First-principles data

Sr3SbP (Pnma) by r2SCAN+rVV10 -> nearest neighbours (Sr–P) 2.96 Å, nearest neighbours (Sr–Sb) 3.31 Å
C16H11NO3 (P-1) by r2SCAN+rVV10 -> nearest neighbours (H–O) 1.00 Å, nearest neighbours (H–N) 1.02 Å, nearest neighbours (C–H) 1.08 Å, nearest neighbours (C–O) 1.23 Å, nearest neighbours (C–N) 1.34 Å, nearest neighbours (C–C) 1.38 Å
FrYbCoSe3 (Cmcm) by r2SCAN+rVV10 -> nearest neighbours (Co–Se) 2.38 Å, nearest neighbours (Yb–Se) 2.81 Å, nearest neighbours (Fr–Se) 3.67 Å
Pd2PtZn (P4/mmm) by r²SCAN -> nearest neighbours (Pd–Zn) 2.60 Å, nearest neighbours (Pd–Pt) 2.81 Å